Computed values

1. InBr3 (space group C2/m), nanosheet, layer number N = 1: r2SCAN+D3(BJ) E_vac − E_CBM 4.1 eV
2. AlGaO3 (space group R-3), (11-20) slab, film thickness 7.3 Å: HSE06@PBE E_vac − E_CBM 4.3 eV
3. Föppl-structure LiO, (11-20) slab, film thickness 7.9 Å: HSE06@PBE E_vac − E_CBM 1.9 eV
4. PbGeS2, sheet: r²SCAN E_vac − E_CBM 2.9 eV